Calculations on a regular near-interface Si-N bond for nitrided SiO2 on polar-face 4H-SiC (1.2 Å into the 4H-SiC from interface 2, the C face, (000-1), of 4H-SiC against nitrided SiO2, total charge 0, reaction: Si-N + H2 → Si-H + H-N) with HISS (remark: one path at one site in one model; not checked against measurements) yield an EIS relative to neutral site + H2(g) of 0.32 eV, a transition-state energy, ETS, with the bare neutral site and H2 in the gas phase as the energy zero of 2.19 eV and an energy change from the isolated neutral site and gaseous H2 to the final state of 1.24 eV.